When TlS (I4/mcm) is measured, the band gap is 0.9 eV. When TlS (α-NaFeO2 type, R-3m) is measured, the optical gap is 1.0 eV (normal conditions, approximate, optical absorption). HSE06 gives tetragonal TlS in I4/mcm a calculated direct band gap of 1.48 eV and a bandgap calculated with spin–orbit coupling (SOC) of 1.04 eV. HSE06 predicts that Pd₂OCl₂ in I4₁/amd, no. 141 has a calculated direct band gap of 2.69 eV. HSE06+D3 predicts that KNO in C2/m, no. 12 has a calculated direct band gap of 3.99 eV, a ρ of 2.49 g/cc and a decomposition energy ΔEd (compound minus competing phases) of 22 meV per atom. HSE06 gives Ca₅Si₂N₆ in C2/m, no. 12 a calculated direct band gap of 3.79 eV. HSE06 gives BaHfCl₆ in R3̄, no. 148 a calculated direct band gap of 5.60 eV. HSE06 predicts that Na₃F₅ in P3̄m1, no. 164 has a calculated direct band gap of 4.32 eV. HSE06 predicts that AgC₄N₃ in Ima2, no. 46 has a calculated direct band gap of 4.80 eV. HSE06 predicts that CsNaAu2Te2 in Ibam has a calculated direct band gap of 2.47 eV. HSE06 gives NaLi₄InO₄ in Pmmn, no. 59 a calculated direct band gap of 3.81 eV. HSE06 predicts that Mn3Cl8 in P2 has a calculated direct band gap of 1.78 eV. HSE06 predicts that Bi₂MgGeTe₅ in P3m1, no. 156 has a calculated direct band gap of 1.43 eV. r2SCAN gives Li₅BiO₅ in P1̄, no. 2 a calculated direct band gap of 2.36 eV. HSE06 predicts that Cs₂P₃ in Fmmm, no. 69 has a calculated direct band gap of 1.43 eV. HSE06 predicts that AuCl in I41/amd has a calculated direct band gap of 2.38 eV. In experiments on SnO (P4/nmm), the smallest direct gap is 2.27 eV. HSE06 predicts that α-SnO in P4/nmm, no. 129 has a calculated direct band gap of 2.58 eV. HSE06 predicts that PtO₂ in C2/m, no. 12 has a calculated direct band gap of 2.48 eV.